DFT results

Within HISS, tetragonal RhSn2 in I4/mcm, tetragonal (+2% isotropic strain within the (001) plane) is found to have a lowest zone-centre optic mode frequency (negative when imaginary) of 79.57 1/cm.
hexagonal Cu2TeY2 in P-6m2, hexagonal was studied in r2SCAN+rVV10, where its calculated E_gap equals 0.00 eV.
tetragonal As2CuGa3Se2 in P-4m2, tetragonal (under 1.5 GPa pressure) was studied in SCAN0, where its calculated minimum vertical band gap equals 1.979 eV.
orthorhombic NbO4Tl3 in Imm2, orthorhombic was studied in r2SCAN0, where its calculated minimum vertical band gap equals 4.751 eV.
Within HSE06 hybrid DFT, orthorhombic BaF6Ti in Cmme, orthorhombic is found to have a calculated E_gap of 6.18 eV.
monoclinic F8HfSn2 in C2/m, monoclinic was studied in HSE06 hybrid DFT (remark: doubtful), where its electron effective mass m* equals 1.03 m_e.
MgScNO in P4/mmm was studied in r2SCAN+D3(BJ)-ATM (remark: doubtful), where its static k value equals 26.9.
Within rVV10, orthorhombic AlCl2GaO2 in Pmm2, orthorhombic is found to have a formation enthalpy of -2.08 eV atom⁻¹.